DFT results

- L12 trititanium aluminide: GGA-PBE formation energy per atom -0.26 eV/atom; vs experiment: Ti3Al (ε): formation enthalpy -110 kJ/mol
- Li₃HS (P6₃/mmc): GGA-PBE shear modulus 28 GPa, modulus of elasticity 66 GPa
- MgAlSe2Br (P3m1): DD-r²SCANH with spin-orbit coupling bandgap difference (lowest direct − fundamental, DD-r2SCANH) 0.00 eV
- RbCuZnS₂ (I4/m): r²SCAN crystallographic density D_x 4.06 g/cm^3, formation energy ΔE_cp relative to the most competing phases 68 meV atom⁻¹, atomisation energy per atom 3.27 eV/atom; vs experiment: RbCuZnS2 (tetragonal, I4/mmm): density 4.34 g/cm³ (X-ray density)
- LiNbI₂Br₄ (P1): HSEsol formation energy per atom -0.99 eV/atom
- ThNiGe (P6₃mc): GGA-PBE theoretical electronic band gap 0.00 eV
- Ba2ScAlTe5 (Cmc21): r²SCAN+rVV10 crystallographic density D_x 5.29 g/cm^3, formation energy ΔE_cp relative to the most competing phases 8 meV atom⁻¹, atomisation energy per atom 4.29 eV/atom
- Nb₂Mo₂O₁₁ (Imm2): r²SCAN formation energy per atom -2.43 eV/atom
- Mn₇O₁₂ (C2/m): GGA-PBE mean atomic volume 11.0 A^3/atom
- RbNaCdO2 (Pnma): r²SCAN ε_elec from r2SCAN 3.63
- Mn₂TaN₃ (Cc): r²SCAN formation energy per atom -0.88 eV/atom
- Li₄CuAlSe₄ (P4̄2m): r²SCANh theoretical electronic band gap 2.82 eV